Simulation summary

formula & system & functional & remark & result \\
\hline
amorphous InGaZnO_x (In/Ga/Zn molar ratio 10/1/1) & O atom (neighbours Zn at 1.88 Å (which has 3 O), In at 2.10 Å (5 O), In at 2.17 Å (6 O); 2.61 Å from the defect) at interstitial H (charge -1; as H on metal; nearest metals In at 1.8 Å, In at 2.0 Å, Ga at 3.2 Å, In at 3.3 Å and Zn at 3.5 Å) & r²SCAN & such values missed their lab check; a learned potential made the glass; usually not the lowest form at this charge & C_Q (e²qQ/h) of ¹⁷O 5.39 MHz; EFG asymmetry parameter η 0.31 \\
amorphous InGaZnO4 & O atom (bonded to 3 In; 3.30 Å from the defect) at interstitial H (charge -1; as a hydroxyl; nearest metals Zn at 2.4 Å, Zn at 2.5 Å, Zn at 2.6 Å, In at 2.6 Å and Ga at 2.8 Å) & HSE06 on r2SCAN geometries & such values missed their lab check; a learned potential made the glass; it may ionize in a larger cell; metals trap two of the electrons, and in HSE06 such forms are almost never as stable as charge +1 & C_Q (e²qQ/h) of ¹⁷O 4.71 MHz \\
amorphous In-Ga-Zn oxide (In:Ga:Zn = 2:1:1) & O atom (bonded to 2 Ga and 1 Zn at 1.84 to 1.97 Å), defect-free, quenched sample 1 & LAK on r2SCAN geometries & such values missed their lab check; a learned potential made the glass & C_Q (e²qQ/h) of ¹⁷O 3.54 MHz \\
amorphous InGaZnO_x (In/Ga/Zn molar ratio 3/1/2) & O atom (bonded to 1 In and 2 Ga; 3.96 Å from the defect) at an O vacancy holding one H (charge +1; as H on metal; the missing O was bonded to 3 In; nearest metals In at 2.1 Å, In at 2.2 Å, In at 2.6 Å, Zn at 3.3 Å and Zn at 3.5 Å) & HSE06 on r2SCAN geometries & such values missed their lab check; a learned potential made the glass & C_Q (e²qQ/h) of ¹⁷O 5.99 MHz \\
In-Ga-O in the amorphous phase (In:Ga at. ratio 2:1) & O atom (bonded to 2 In and 2 Ga; 3.55 Å from the defect) at interstitial H (charge +1; as a hydroxyl; nearest metals In at 2.4 Å, In at 2.6 Å, In at 2.7 Å, In at 2.7 Å and Ga at 2.9 Å) & r²SCAN & such values missed their lab check; a learned potential made the glass; the sign means little, as η is near 1 & C_Q (e²qQ/h) of ¹⁷O -2.48 MHz; EFG asymmetry parameter η 0.97 \\
amorphous InGaZnO_x (In/Ga/Zn molar ratio 1/3/6) & O atom (bonded to 2 Ga and 2 Zn; 3.84 Å from the defect) at interstitial H (charge +1; as a hydroxyl; nearest metals Zn at 2.4 Å, Zn at 2.5 Å, Zn at 2.5 Å, Zn at 2.6 Å and Ga at 2.8 Å) & LAK on r2SCAN geometries & such values missed their lab check; a learned potential made the glass & C_Q (e²qQ/h) of ¹⁷O -2.04 MHz \\
amorphous In-Ga-Zn oxide (In:Ga:Zn = 4:1:1) & O atom (bonded to 2 In and 1 Ga at 1.91 to 2.13 Å), defect-free, quenched sample 4 & r²SCAN & such values missed their lab check; a learned potential made the glass & C_Q (e²qQ/h) of ¹⁷O 4.57 MHz; EFG asymmetry parameter η 0.04 \\
amorphous InGaZnO_x (In/Ga/Zn molar ratio 4/2/3) & O atom (bonded to 3 In and 1 Ga at 1.84 to 2.56 Å), defect-free, melt-quenched sample 2 & HSE06 on r2SCAN geometries & such values missed their lab check; a learned potential made the glass & C_Q (e²qQ/h) of ¹⁷O -3.90 MHz \\